First-principles data

formula, space group, method, remark, highest optical phonon frequency at Γ [cm-1]
rhombohedral Al₆PAs₅, R3, PET-MAD-S 1.6 (machine-learned potential), without LO-TO splitting, 398